Computed values

crystal & space group & system & method & remark & result \\
\hline
Sr$_3$PtAl$_3$Sn$_2$ intermetallic & P$\bar{6}$2m, no. 189 & - & MACE-MPA-0 (machine-learned potential) & - & shear modulus (VRH average) 26.86 GPa; polycrystalline Young's modulus (Hill) 68.61 GPa; elastic stiffness coefficient c$_{11}$ 69.69 GPa; elastic stiffness coefficient c$_{12}$ 35.38 GPa; elastic stiffness coefficient c$_{13}$ 39.47 GPa; elastic stiffness coefficient c$_{33}$ 102.8 GPa \\
VGeSb & - & film, in (100) orientation,, thickness ≈ 7 Å, indices referred to the ordered cell & r2SCAN meta-GGA & - & magnetic moment per atom 0.34 μB per atom \\
TaTiCo$_4$Al$_{10}$ intermetallic & C2/m, no. 12 & - & HSE06 hybrid DFT & - & enthalpy of formation -0.03 eV atom⁻¹ \\
anti-CdI2-type dititanium monoxide & - & nitrogen-for-oxygen substitution, 25% N substitution & HSE06 hybrid DFT & - & near-Fermi-level density of states (DOS, window half-width ≈ 0.4 eV) 0.244 states/eV per atom \\
NbPt2 & Immm & (100) surface, 7.0 Å film & r2SCAN+SOC & - & workfunction 4.60 eV \\
Ni$_3$Sn$_2$In intermetallic & Cmcm, no. 63 & - & r2SCAN meta-GGA & - & volume 17.1 Å^3/atom \\
BaSrAu4 & Immm & (100) surface, 4.7 Å film & DFT (PBEsol) & - & calculated electronic band gap 0.00 eV \\
beta-NaFeO2-type zinc germanium dinitride & - & vanadium-for-germanium substitution, sublattice concentration 1/8 & LAK & - & net spin magnetic moment per cell 1 μB; highest spin moment of any atom 0.967 μB \\
CaCuIn intermetallic & P$\bar{6}$2m, no. 189 & - & HSE06 hybrid DFT & - & near-Fermi-level density of states (DOS, window half-width ≈ 0.2 eV) 0.427 states/eV per atom \\
AlZr$_3$CN & P$\bar{3}$m1, no. 164 & - & r2SCAN meta-GGA & - & unit cell dimension a 3.292 angstrom; unit-cell parameter c 19.76 angstrom \\
Hg$_5$S$_3$Se$_2$ & C2, no. 5 & (100) surface plane, 4.7 Å thin film & WC & - & calculated direct band gap 2.192 eV \\
HfTi2N & Cmmm & Pb substituting for Ti, 1 in 18 & DFT (PBEsol) & - & substitutional energy 3.24 eV \\
Fe2Sc4Si3Ge & Cm & - & HSE06 hybrid DFT & doubtful: it includes the strain energy of another functional's geometry & mixing enthalpy with respect to Immm FeSc$_2$Si$_2$ and Immm FeSc$_2$Ge$_2$ 60.68 meV per atom \\
Sc$_2$Ag$_3$Ga$_2$ intermetallic & C2/m, no. 12 & silicon-for-gallium substitution, sublattice concentration 1/8 & HSE06 hybrid DFT & - & substitutional energy -0.01 eV \\
Cd$_3$Mg$_2$S$_4$Se & R3m, no. 160 & - & DD-r2SCANH & - & calculated maximum bandgap in the neighbourhood of the Fermi energy 2.846 eV; calculated occupied-unoccupied gap 2.846 eV \\
LaPtGa2Al & Imm2 & (100) surface, 4.3 Å film & r2SCAN+SOC & - & workfunction 3.98 eV \\